When a two-dimensional structure of ordered Sb₂Se₁.₅Te₁.₅ [Pm, No. 6] (1 layer) is calculated with r²SCAN+D4, the computed smallest direct gap is 1.025 eV.

We ran DFT-PBEsol on the (11-20) surface of GaAlPSb [R3m] (4.1 Å film) and found that its computed smallest direct gap is 1.628 eV.